Simulation summary

[vdW-DF-C09] Hf6ZrNbN8 (P3m1) (remark: doubtful: it includes the strain energy of another functional's geometry): formation energy = -2.1 eV/atom
[PET-OMat-S (machine-learned potential)] Ca₂MnV₂O₈ (No. 12): transverse speed of sound in a polycrystal = 3.626 km/s, elastic Debye temperature = 523.6 K
[r2SCAN+D3(BJ)-ATM] Sc₄ZrZn (No. 123), (110) surface plane, 4.5 Å film: surface energy = 1.4 J/m2
[MACE-MPA-0 (machine-learned potential)] TaPt₂Si₃ (No. 26): formation energy = -0.6 eV/atom
[HSE06 hybrid DFT] LaZrPd₂Sb₂ (No. 164), (10-10) surface plane, 7.9 Å film: density of states within about 0.2 eV of the Fermi level = 0.439 states/eV per atom
[optB88-vdW] YSiTe₃ (No. 162), atomically thin sheet, 2 layers: hole mass (harmonic mean over directions) = 0.255 m_e
[PBEsol+D3] CdCl2-type CdBr2 (R-3m), sheet, 5 layers: electron affinity = 4.5 eV
[r2SCAN meta-GGA] La₂Pd₆Zn (No. 164), neutral boron at an interstitial site, 27-atom cell: largest shift of a host atom = 0.337 Å
[HSE06 hybrid DFT] Zr3Ga5 (Cmcm), Li substituting for Ga (site 1 of 3), 1 in 20: density of states within about 0.4 eV of the Fermi level = 0.322 states/eV per atom
[HSE06+D3(BJ)] W2Mo3S2Se8 (Cm): calculated band gap = 1.4 eV
[optPBE-vdW] MgBrAt (No. 12), atomically thin sheet, 1 layer: mean electron effective mass = 0.27 m_e
[DFT-LDA] ScCuOS (No. 129), (100) surface plane, 3.6 Å film (remark: doubtful: it includes the strain energy of another functional's geometry): surface energy = 0.9 J/m2
[HISS] CaMnCl₆ (No. 5), atomically thin sheet, 2 layers: largest spin moment on one atom = 3.367 μB
[MS1] Al₂MoO₆ (No. 136), (100) surface plane, 6.7 Å film (remark: doubtful: it includes the strain energy of another functional's geometry): surface energy = 1.1 J/m2
[rVV10] Bi₄Sb₂Se₄Te₅ (No. 8), atomically thin sheet, 1 layer: hole mass (harmonic mean over directions) = 0.567 m_e
[PET-OMat-S (machine-learned potential)] ordered Ga₀.₄Al₀.₆N (No. 44): volume = 11 Å³/atom
[rVV10] 1T-SnSe2 (P-3m1), Pb substituting for Sn, 1 in 9: calculated gap between filled and empty levels = 0.000 eV
[r2SCAN meta-GGA] CrCo₇ (No. 225), molybdenum-for-chromium substitution, 1 in 4: substitution energy = 0.1 eV
[r2SCAN+SOC] Na₃Tl₂Br₅ (No. 12), (100) surface plane, 18.9 Å film (remark: doubtful: it includes the strain energy of another functional's geometry): surface energy = 0.2 J/m2
[r2SCAN meta-GGA] Zn₇S₅SeTe (No. 160), neutral vacant zinc site (site 6 of 7), 42-atom cell, from the pure elements: formation energy = 3.9 eV
[r2SCAN+D3(BJ)-ATM] CaAu2AgZn2 (P-3m1): density of states within about 0.4 eV of the Fermi level = 0.347 states/eV per atom
[DFT (PBEsol)] UV2 (Fd-3m) (remark: doubtful: the average over energy may be far from the value at the Fermi level itself, and can even change the other way): density of states within about 0.4 eV of the Fermi level = 1.745 states/eV per atom
[r2SCAN meta-GGA] CaCo₂Si₂N (No. 139), (100) surface plane, 5.5 Å film: mean distance to the nearest neighbour = 1.998 Å, distance between the film's outermost nuclei = 3.851 Å, shortest distance between two atoms = 1.688 Å
[SevenNet-l3i5 (machine-learned potential)] Ti₂Rh₅Si (No. 55): formation energy = -0.9 eV/atom